{"formula": "clean WC(0001) (W-terminated)", "case": "full inhibitor layer of (dimethylamino)trimethylsilane (bound by SiMe3(NMe2) → SiC4H12N* + CH3*), 0.88 nm² cell, 1.1 molecules per nm²", "xc": "r²SCAN+rVV10", "remark": "another form of the layer is likelier; sensitive to the site; this form may be reached only by further steps", "average Si-W bond length to the surface [Å]": 2.68, "average N-W bond length to the surface [Å]": 2.33, "Bader charge of the largest adsorbed moiety of a molecule, averaged over the molecules [e]": -0.44, "change in the cell's dipole moment from the uninhibited surface (positive if its positive end points outward) [e Å]": 0.86}